Simulation summary

## Si(001)-(2×1) surface terminated with chlorine except at the reaction site, band of the antisymmetric As-Cl stretch of Cl bonded to As (one mode per cell) at the reacting site after the step AsCl3(g) → AsCl2* + Cl* (at the two atoms of one dimer (bare Si and bare Si)), 2.4 nm² cell
r²SCAN+rVV10 results
remark: not checked against measurements; this method's intensities are noisy on Si and Ge, and weak ones by twofold or more; the product may have lower forms
infrared intensity (per cell, field normal to the surface): 1.3 km/mol